With optB88-vdW//r2SCAN+rVV10, we obtain for bis(dimethylamino)dimethylsilane adsorbed on non-crystalline Si$_{3}$N$_{4}$ with 4.3 surface NH$_{2}$ and 4.3 surface NH per square nanometer (1.16 nm² supercell) (remark: not checked against measurements; one patch of a glass that a learned potential made; the slab has a lower form) a molecular adsorption energy, E(surface + molecule) − E(surface) − E(molecule) of -0.92 eV.

Calculations on tetrakis(dimethylamido)molybdenum adsorbed on a full inhibitor layer of (dimethylamino)trimethylsilane (bound by SiMe3(NMe2) + H* → SiC3H9* + C2H7N; 2.7 per nm²), less one molecule per cell, on amorphous Al$_{2}$O$_{3}$ with 7.2 OH/nm² (1.11 nm² supercell) with r2SCAN+rVV10 (remark: not checked against measurements; one patch of a glass that a learned potential made; the slab has a lower form) yield a molecular adsorption energy, E(surface + molecule) − E(surface) − E(molecule) of -0.88 eV.

With rev-vdW-DF2//r2SCAN+rVV10, we obtain for NH3 adsorbed on a full inhibitor layer of (dimethylamino)trimethylsilane (bound by SiMe3(NMe2) → SiC5H14N* + ½ H2; 1.9 per nm²) on bare Ru(0001) (1.57 nm² cell) (remark: r2SCAN+rVV10 missed its lab check on layers' densities and losses) a molecular adsorption energy, E(surface + molecule) − E(surface) − E(molecule) of -0.67 eV.

With r2SCAN+rVV10, we obtain for bis(cyclopentadienyl)dimethylhafnium adsorbed on a full inhibitor layer of pyridine (bound by pyridine → C5H4N* + ½ H2; 4.7 per nm²), less one molecule per cell, on bare tungsten(110) (1.48 nm² supercell) (remark: not checked against measurements) a molecular adsorption energy, E(surface + molecule) − E(surface) − E(molecule) of -1.25 eV.

Calculations on methanethiol adsorbed on bare TiN(100) (1.16 nm² cell) with r2SCAN+rVV10 (remark: not checked against measurements) yield a molecular adsorption energy, E(surface + molecule) − E(surface) − E(molecule) of -0.80 eV.

Calculations on methoxo(methyl)bis(methylcyclopentadienyl)hafnium adsorbed on a full inhibitor layer of bis(dimethylamino)dimethylsilane (bound by SiMe2(NMe2)2 + H* → SiC4H12N* + C2H7N; 2.1 per nm²) on amorphous SiO2 with 4.1 OH per nm² (1.45 nm² cell) with rev-vdW-DF2//r2SCAN+rVV10 (remark: not checked against measurements; one patch of a glass that a learned potential made; the slab has a lower form) yield a molecular adsorption energy, E(surface + molecule) − E(surface) − E(molecule) of -0.88 eV.

With r2SCAN+rVV10, we obtain for benzotriazole adsorbed on amorphous HfO$_{2}$ with 6.7 OH/nm² (1.19 nm² supercell) (remark: not checked against measurements; one patch of a glass that a learned potential made) a molecular adsorption energy, E(surface + molecule) − E(surface) − E(molecule) of -1.60 eV.